rev-vdW-DF2 run on one Ru atom filling a single Si vacancy in the uppermost plane of the Ni/Si-terminated NiSi (010) facet, lattice parameters b < a < c, Ru moves off the lattice site on relaxation (remark: a host atom moved far off its site) finished: vertical offset of Ru above the highest atoms of the clean substrate = 0.34 Å, Ru displacement from the ideal lattice site = 0.85 Å, shortest Ru–Si distance = 2.38 Å, shortest Ru–Ni distance = 2.48 Å, q_Bader(Ru) = -0.44 e, max. host atom displacement = 1.42 Å